compound	space group	system	theory	result
Ca3CrN4	Pnma	-	r²SCAN	effective hole mass parallel to a 1.1 m_e; hole mass along the b-axis 1.3 m_e; m$_h$* (∥ c) 7.9 m_e
AlGa$_4$RhY	P4/mmm	-	r²SCAN	orbital-resolved DOS at E$_F$ for Y 4d (eV⁻¹ per Y atom) 0.31; orbital-resolved DOS at E$_F$ for Rh 4d (eV⁻¹ per Rh atom) 0.28; orbital-resolved DOS at E$_F$ for Ga 4s (eV⁻¹ per Ga atom) 0.040; orbital-resolved DOS at E$_F$ for Ga 4p (eV⁻¹ per Ga atom) 0.20; orbital-resolved DOS at E$_F$ for Al 3p (eV⁻¹ per Al atom) 0.19
CTaZr	P3m1	-	r²SCAN	formation energy -0.6 eV atom⁻¹
O$_7$TaY$_3$	P1	-	r²SCAN	energy above the convex hull 112 meV/atom; cohesion energy 7.26 eV atom⁻¹; mass per unit volume 6.22 g/cm3; formation energy with SOC -3.603 eV atom⁻¹
K2Ru(SO4)2·6H2O	P21/c	99Ru Mössbauer spectrum	r²SCAN	Ru IS vs. Ru metal -1.04 mm/s; e²qQ for Ru -0.26 mm/s; principal EFG component V$_{zz}$ at the Ru site -3.33 ×10²¹ V/m²; EFG asymmetry (Ru) 0.44
Ga$_4$IrSr	Cmcm	-	r²SCAN	ε$_1$ at 633 nm -9.6; imaginary part of the dielectric constant at a wavelength of 633 nm 20
CuF$_6$Ti	I4/mmm	-	HSE	calculated bandgap 4.2 eV
C$_{16}$H$_{12}$N$_2$O	P1	-	r2SCAN+rVV10	m* of holes at 16° from the c-axis 23 m_e; effective mass of holes at 22° to the b-axis 29 m_e
GaK$_2$Sb$_2$	Pnma	-	r2SCAN+rVV10	Ga–Sb nearest-neighbor distance 2.57 Å; K–Sb nearest-neighbor distance 3.46 Å
Au$_3$In$_2$Si	Cmcm	-	r²SCAN	400–700 nm absorption cross section per volume of a sphere in water in the small-particle limit 11 μm²/μm³; 700–1350 nm absorption cross section per volume of a sphere in water in the small-particle limit 3.0 μm²/μm³
Tl2CePuSe4	P2/m	-	r2SCAN+rVV10	site-projected magnetic moment of Ce 1.01 μB; site-projected magnetic moment of Pu 4.84 μB
P$_2$Rh$_5$Sr	Immm	-	r²SCAN	compression modulus 166 GPa
Al$_{16}$Os$_7$Zr$_6$	Fm$\bar{3}$m	-	r²SCAN	formation energy -0.6 eV atom⁻¹
AgAlP2S6	Fdd2	-	HSE	calculated bandgap 3.2 eV
Y3CoSn2	Pnma	-	r²SCAN	calculated bandgap 0.0 eV
SrSn2F6	C2/c	-	r²SCAN	average Bader charge of Sr 1.76 e; average Bader charge of Sn 1.56 e; average Bader charge of F -0.81 e